DFT results

Q: What does DFT-r2SCAN give for CaAlGeN$_3$ (Cc, no. 9)?
A: The shear modulus is 50 GPa and the Young's modulus is 133 GPa.

Task: estimate the DFT-r2SCAN result for Ti$_4$Ge$_2$N$_3$ (P6$_3$/mmc, no. 194).
Answer: magnetic moment 0.00 μB/atom

Task: estimate the r2SCAN+rVV10 result for KThIr$_3$Ge$_3$ (P4/nmm, no. 129).
Answer: shear modulus 37 GPa and Young's modulus 89 GPa

Q: What does DFT-r2SCAN give for Nb$_3$Re$_2$N$_6$ (P$\bar{6}$m2, no. 187)?
A: The density is 10.75 g/cm³, the energy above competing phases is 297 meV/atom, the cohesive energy is 6.25 eV/atom and the states at Fermi level is 0.31 per eV per atom.

Task: estimate the DFT-HSE06 result for LiMg2AlTeSe3 (P-3m1).
Answer: calculated band gap 2.75 eV

Task: estimate the DFT-r2SCAN result for the (001) surface of Pt5Cu (I4/mmm).
Answer: surface energy 1.98 J/m2

Q: What does DFT-r2SCAN give for interstitial He in Ta4Ga2C3 (P63/mmc)?
A: The binding energy of one added He atom is -1.87 eV, the volume that one added He atom takes up is 3.8 Å³ and the change of the cell's net moment with one He atom added is 0.00 μB.

Q: What does DFT-r2SCAN give for a (11$\bar{2}$0)-oriented cadmium metastannate surface (R3c, no. 161)?
A: The surface energy is 1.34 J/m2.

Task: estimate the DFT-r2SCAN result for AgZn3AlTeS4 (P1).
Answer: formation energy -0.83 eV/atom

Q: What does DFT-r2SCAN give for Eu$_3$GaO (Cmcm, no. 63)?
A: The largest atomic moment is 6.76 μB, the magnetisation is 0.00 T, the size of the spin polarisation at Fermi level is 0.00 % and the lead of parallel spins over the best other order is -11.1 meV per magnetic atom.

Task: estimate the HSEsol result for elpasolite cesium silver bismuth bromide.
Answer: formation energy -1.24 eV/atom

Task: estimate the DFT-HSE06 result for YbSiN$_2$ (I$\bar{4}$2d, no. 122).
Answer: calculated least direct gap 3.19 eV and calculated band gap with spin-orbit coupling 2.54 eV

Q: What does DFT-r2SCAN give for TaIr$_7$ (Fm$\bar{3}$m, no. 225)?
A: The bulk modulus is 360 GPa.

Q: What does r2SCAN+U give for FeGaCrO4 (P4122)?
A: The formation energy is -2.08 eV/atom.

Task: estimate the DFT-r2SCAN result for Ba$_6$Sn$_5$O$_{16}$ (I4/mmm, no. 139).
Answer: shear modulus 84 GPa and Young's modulus 210 GPa

Task: estimate the r2SCAN+rVV10 result for AgInHfS4 (Imma).
Answer: formation energy -1.09 eV/atom